| formula | space group | theory | remark | highest-frequency Γ mode without LO–TO splitting [1/cm] |
|---|---|---|---|---|
| WHfIr2O8 | Pmmm | MACE-MPA-0 (machine-learned potential) | without LO-TO splitting | 719 |
| ZrTiCo2Bi2 | P-4m2 | PET-OMat-S+D3(BJ) (machine-learned potential) | without LO-TO splitting | 251 |